First-principles data

formula; symmetry; theory; E_form [eV/atom]
CaGe2S2; P-3m1; r2SCAN+rVV10; -1.03